tetragonal Ir₂Ni (space group No. 139), (101)-oriented surface, 10.4 Å thick film; mBEEF (remark: doubtful: it includes the strain energy of another functional's geometry); surface energy: 2.86 J/m2
orthorhombic Tl₂PdClBr₃ (space group No. 38), (010)-oriented surface, 10.1 Å thick film; PBEsol; surface energy: 0.17 J/m2
tetragonal TiSiSb (space group No. 129), (100)-oriented surface, 9.0 Å thick film; vdW-DF-cx (remark: doubtful: it includes the strain energy of another functional's geometry); surface energy: 1.76 J/m2
monoclinic LaSeO₃F (space group No. 11), (010)-oriented surface, 11.1 Å thick film; SevenNet-0 (machine-learned potential) (remark: doubtful: the cells may differ in a second way, such as a distortion that only some of them made, so their differences needn't come from the stated change); surface energy: 0.35 J/m2
Sc3Pd2 (space group P4/mmm), (110) surface, 4.6 Å film; SevenNet-0 (machine-learned potential); surface energy: 1.04 J/m2
orthorhombic In₃PAs₂ (space group No. 44), (100)-oriented surface, 6.4 Å thick film; r2SCAN; surface energy: 0.66 J/m2
α-cristobalite BeF2 (space group P41212), (001) surface, 5.0 Å film; SevenNet-l3i5+D3(BJ) (machine-learned potential); surface energy: 0.86 J/m2
tetragonal ZrFe₄Si₂ (space group No. 136), (100)-oriented surface, 6.8 Å thick film; r2SCAN (remark: doubtful); surface energy: 2.30 J/m2